First-principles data

Calculations on ordered Ba0.5Sr0.5TiSn2O6 (I4mm) with DD-r2SCANH yield a calculated energy gap of 2.73 eV.

Calculations on a (100) slab of Au-Ag-Sn compound Au4Ag3Sn2 (C2/m) (t_film = 4.4 Å) with PBEsol yield a calculated energy gap of 0.00 eV.

Calculations on a (001) slab of HfTaSi (hafnium tantalum silicide) (I4/mmm) (t_film = 14.5 Å) with HSE06 yield a calculated energy gap of 0.00 eV.

Calculations on a (100) film of ordered Hf0.5Ti0.5C (thickness ≈ 10 Å, indexed as {110} in the underlying cubic cell, Nb substituted for the outermost Ti) with HSE06 yield a calculated energy gap of 0.00 eV.

With optPBE-vdW, we obtain for the (11-20) surface of Ti4N3 (R-3m) (4.5 Å film) a calculated energy gap of 0.00 eV.

With HSE06, we obtain for ScInSe2 (scandium indium selenide) (R3m) a calculated energy gap of 0.51 eV.

With HISS, we obtain for a (110) slab of Nb-Rh-Au compound NbRhAu (I4mm) (t_film = 7.1 Å) a calculated energy gap of 0.00 eV.

Calculations on SrMnNiGe2 (strontium manganese nickel germanide) (I-4m2) with PBEsol+DMFT yield a calculated energy gap of 0.00 eV.

Calculations on Ga5ScN6 (gallium scandium nitride) (Pmm2) with HSE06 yield a calculated energy gap of 3.23 eV.

With HSEsol, we obtain for a (10-10) slab of Sc-Zr-Ru compound ScZr3Ru4 (R-3m) (t_film = 6.6 Å) a calculated energy gap of 0.00 eV.

Calculations on ZrMo2B4 (zirconium molybdenum boride) (Immm) with PBEsol yield a calculated energy gap of 0.00 eV.

Calculations on a (100) slab of PbCdSnTe3 (lead cadmium tin telluride) (Imm2) (t_film = 8.8 Å) with HSEsol+SOC yield a calculated energy gap of 0.44 eV.